Calculated properties

ZnO, Pd_Zn defect, charge +1, spin 3/2, about C3v symmetry, nucleus: Zn with 4 O at 1.96 to 2.01 Å, 3.29 Å from the atom with the most spin, mean of 3 alike | r²SCAN on HSE06 geometries | ⁶⁷Zn electric quadrupole coupling e²qQ/h: 9.24 MHz | net unpaired spin inside the atomic Voronoi polyhedron: 0.006 electrons